| Formula | Case | Functional | Remark | Mean abs(C_Q) of ¹¹⁵In over 5 sites where the atom is In [MHz] | Minimum magnitude of the ¹¹⁵In quadrupolar coupling constant C_Q over 5 In sites [MHz] | ¹¹⁵In nuclear quadrupole coupling constant C_Q (absolute value, maximum over 5 indium sites) [MHz] | 1σ scatter of absolute ¹¹⁵In C_Q values over 5 sites occupied by In [MHz] |
|---|---|---|---|---|---|---|---|
| amorphous InGaZnO4 (cooled at 3 K/ps) | nearest metal to an H on metal at an O vacancy holding one H (charge +1) | LAK on r²SCAN geometries | such values missed their lab check, which had only other elements; a learned potential made the glass; some sites include a lasting rearrangement of the glass | 223 | 166 | 341 | 70 |